In₂Ga (space group Fmmm, orthorhombic), (010)-oriented surface, 11.9 Å film by PW91 => workfunction 3.77 eV
YNbO4 (space group P2/c), (010) surface, 10.8 Å film by r2SCAN => CBM depth below vacuum 3.77 eV
MoAl₁₂ (space group Im3̄, cubic), neutral interstitial H, 26-atom cell by PBEsol => displacement d_max of the most displaced host atom 0.021 Å
Ni₄AuCuSn₂ (space group R3̄m, rhombohedral), Fe-for-Ni substitution (next to 1 Au, 3 Cu, 6 Ni and 4 Sn), 25% Fe by PBEsol => length of lattice vector a 4.246 Å, c 21.03 Å, ⟨d_NN⟩ (dopant site, 14-fold coordination) 2.758 Å, volumetric strain based on volume per atom 1.051 %